Calculated properties

We ran r2SCAN ΔSCF on r2SCAN+rVV10 geometries on a surface Ru atom (bonded to 9 Ru, and to Al of the adsorbate; level with the adsorbate-free surface's top heavy atom; one of 3 alike) beside reacted AlMe2Cl (split into CH3Al (on Ru), CH3 (on Ru) and Cl (on Ru)) on adsorbate-free Ru (0001) facet (adsorbed at a surface density of 0.99 × 10¹⁴ per cm²) (remark: its lab check passed, but had no case like this; other products may be lower) and found that its core-level Ru 3d5/2 binding energy (from the Fermi level, calibrated to one measured line) is 279.60 eV, its core-level Ru 3d5/2 binding-energy shift (relative to the substrate's own line) is -0.40 eV, its initial-state part of the Ru 3d5/2 shift (relative to the substrate's own line) is -0.37 eV and its final-state (screening) part of the Ru 3d5/2 shift (relative to the substrate's own line) is -0.03 eV.